## gaseous PtMe(cod), name: (1,5-cyclooctadiene)(methyl)platinum
ωB97M-V//ωB97X-D3(BJ) results
C 2p contribution to the orbital from which the electron is removed in vertical ionisation: 35 %
Pt 5d contribution to the orbital from which the electron is removed in vertical ionisation: 32 %
Pt 6s contribution to the orbital from which the electron is removed in vertical ionisation: 24 %
contribution from outside the free atoms' occupied shells to the orbital emptied by vertical ionisation: 4 %
r_rms of the orbital vacated on vertical ionisation: 1.9 Å